Simulation summary

r2SCAN predicts that oxygen-vacancy–sulfur complex near the interface of an amorphous SiO2 film on amorphous InGaZnO4 (within non-crystalline SiO2, 5.6 Å from interface no. 1) (remark: one site in one model; includes a wider rearrangement of the stack; the same calculation in HSE06 missed its lab check) has an E_t − E_v (+2/+1), a-InGaZnO4 of 0.11 eV.